DFT results

LDA run on a bilayer of GaSe-type GaInS2 (S-In-Ga-S from the bottom) on SnSe2 sliding from AbC AbbA to AbC BccB stacking, sites lettered from the bottom, anions in capitals, strained to a common lattice (remark: not checked against measurements; the LDA lacks long-range dispersion) finished: interlayer binding energy (in AbC AbbA stacking) = 10.53 meV/Å²
r²SCAN+rVV10 run on a bilayer of HfSSe (Se-Hf-S from the bottom) on ZrS2 sliding from AbC AbC to AbC BcA stacking, sites lettered from the bottom, anions in capitals, strained to a common lattice (remark: not checked against measurements) finished: interlayer binding energy, AbC AbC stacking = 17.36 meV/Å², ΔE_slide out of AbC AbC stacking = 26.38 meV per unit cell, sliding barrier normalized by interface area, out of AbC AbC stacking = 2.247 meV/Å², sliding barrier starting from the AbC BcA stacking configuration = 4.21 meV per unit cell, τ_max for interlayer sliding out of AbC AbC stacking = 436 MPa
rev-vdW-DF2 run on a 5-layer stack of WSe2 in AbA CaC BcB CbC BcB stacking, sites lettered from the bottom, anions in capitals (remark: not checked against measurements; sensitive to the choice of valence shells) finished: interlayer binding energy per unit area per interface = 22.79 meV/Å²
optB86b-vdW run on a parallel bilayer of BN sliding from Ab Bc to Ab Ca stacking, sites lettered from the bottom, anions in capitals (remark: not checked against measurements; this method probably binds layers somewhat too strongly) finished: layer-layer binding energy = 24.11 meV/Å², energy barrier to lateral sliding of the layers = 4.41 meV per unit cell, sliding energy barrier per unit area = 0.808 meV/Å²
rev-vdW-DF2 run on bilayer of boron phosphide on WSSe (S-W-Se from the bottom) sliding from AbA Bc to AbA Ca stacking, stacking sequence read from the bottom up, capital letters denote anions, lattice-matched by strain (remark: not checked against measurements; sensitive to the choice of valence shells) finished: interlayer binding energy (in AbA Bc stacking) = 22.80 meV/Å²
r²SCAN+rVV10 run on single-layer ZrS2 stacked on polar single-layer CuGaP2Se6, ZrS2(√3×√3)/polar layer(1×1), interlayer twist 30°, polar layer strained to commensurability, its Cu-free face at the interface, its dipole away from the interface (remark: not checked against measurements) finished: layer-layer binding energy = 16.57 meV/Å², interlayer spacing d (between the facing atomic planes) = 3.150 Å, out-of-plane electrostatic potential difference Δφ, vacuum above minus below = -0.445 V, areal density of electrons transferred from the polar layer to ZrS2 = 3.06 ×10¹² cm⁻²
optB86b-vdW run on single-layer ZrS2 stacked on polar single-layer CuInP2Se6, ZrS2(√3×√3)/polar layer(1×1), interlayer twist 30°, polar layer strained to commensurability, its Cu-free face at the interface, its dipole away from the interface (remark: not checked against measurements; sensitive to the choice of valence shells) finished: layer-layer binding energy = 22.23 meV/Å², interlayer spacing d (between the facing atomic planes) = 3.040 Å
rev-vdW-DF2 run on AbA BaB AcA BaB AbA polytype of 5-layer MoS2, site letters run upward through the stack, cations lowercase and anions uppercase (remark: not checked against measurements; this method probably binds layers somewhat too strongly) finished: interlayer binding energy per unit area per interface = 22.72 meV/Å²